We ran CHGNet 0.3.0 (machine-learned potential) on CsK₃Cl₄ (Pm-3m) (biaxial ε_∥ = -1.6%, (001) plane) (remark: without LO-TO splitting) and found that its maximum zone-center phonon frequency (no LO-TO splitting) is 160 cm⁻¹.
We ran GGA-PBE on LiInO₂ (P-6m2) (remark: without LO-TO splitting) and found that its maximum zone-center phonon frequency (no LO-TO splitting) is 602 cm⁻¹.